Hf3Nb3CrN7 (Cm)
functional: DFT-LDA
minimum distance from Cr to its nearest neighbors: 1.974 Å
distance from Cr to its farthest first-shell neighbor: 2.232 Å

Hf3Nb2Cr3N8 (Pm)
functional: GGA-PBEsol
minimum distance from Cr to its nearest neighbors: 2.061 Å
distance from Cr to its farthest first-shell neighbor: 2.203 Å

Cr5Te8 (C2/m)
functional: DFT-LDA
minimum distance from Cr to its nearest neighbors: 2.616 Å
distance from Cr to its farthest first-shell neighbor: 2.756 Å

WCr3O12 (Pm)
functional: rev-vdW-DF2
minimum distance from Cr to its nearest neighbors: 1.575 Å
distance from Cr to its farthest first-shell neighbor: 1.597 Å

CrPtTe4 (P2/m)
functional: rev-vdW-DF2
minimum distance from Cr to its nearest neighbors: 2.693 Å
distance from Cr to its farthest first-shell neighbor: 2.711 Å

NbCr2RuCN (Pm)
functional: GGA-PBE
minimum distance from Cr to its nearest neighbors: 1.824 Å
distance from Cr to its farthest first-shell neighbor: 1.985 Å